Calculated properties

an extra La atom in amorphous Ta2N (relaxed from the largest voids, mean over sites) was studied in PBEsol on r2SCAN geometries (remark: not checked against measurements; a learned potential made the glass; an estimate, as the glass settled further at some sites), where its solution energy referenced to bulk La equals 0.88 eV. Within DFT-r2SCAN, P bound to the Ti vacancy in titanium monosilicide (space group Pnma) (P coordinated by 2 Si and 6 Ti, one Si displaced from its own site onto the Ti sublattice, vacancy formation energy included, P referenced to P2 gas and removed Ti to elemental Ti) (remark: not checked against measurements) is found to have a solution energy without ZPE correction of 2.70 eV and an E_sol (with ZPE) of 2.73 eV.